| formula | symmetry | case | method | magnetic moment [μ_B/atom] |
|---|---|---|---|---|
| TmPtSb | F-43m, No. 216 | - | LDA+U | 0.6 |
| Ba4V2Se5S3 | P1 | - | DFT (r2SCAN) | 0.1 |
| Hf4MnFe3 | P4/mmm | (110) surface, 6.6 Å film | DFT-PBEsol | 0.4 |
| TaCrMo4C4 | P2/m, No. 10 | - | r2SCAN+SOC | 0.2 |
| PbMn2I6 | C2/m, No. 12 | two-dimensional (2D) nanosheet, 2-layer stack | r2SCAN+D3(BJ) | 1.1 |
| Ga2V2O7 | C2/m, No. 12 | - | DFT-PBEsol | 0.2 |
| TiCr2Te2S4 | Cm, No. 8 | - | r2SCAN+rVV10 | 0.6 |
| VPt7 | I4/mmm, No. 139 | - | hybrid DFT (HSE06) | 0.4 |